Calculated properties

* ScSCl (Pmmn), 2D sheet, 3-layer slab: r2SCAN+D3(BJ) computed smallest direct gap 2.419 eV
* orthorhombic PbCl2, Tl_Pb defect, site fraction 1/8: r²SCAN net spin moment of the cell 1 μB, largest spin moment on one atom 0.273 μB
* Ti3AlO (Cmcm), (110) facet, film 5.8 angstroms in thickness: WC density of states within about 0.2 eV of the Fermi level 1.074 states/eV per atom
* InAlPSb (P3m1), (11-20) facet, film 8.5 angstroms in thickness: HISS ionization potential 5.52 eV
* ordered LuSe0.5S0.5 (P4/mmm): GGA-PBEsol computed band gap 0.00 eV
* NbRuRhAl (P4mm): GGA-PBEsol density of states within about 0.2 eV of the Fermi level 0.638 states/eV per atom, mean Fermi velocity 4.138 10⁵ m/s, shear modulus (Hill average) 92.90 GPa, Young's modulus (Hill average) 245.4 GPa, elastic constant C11 336.6 GPa, elastic constant C12 151.8 GPa
* Mg3RuZn8 (P3m1), neutral Zn vacancy (site 1 of 4), 36-atom cell: HSE12s density of states within about 0.4 eV of the Fermi level 0.219 states/eV per atom
* Ag4Zn8Ga (Pmm2): GGA-PBEsol formation energy -0.01 eV/atom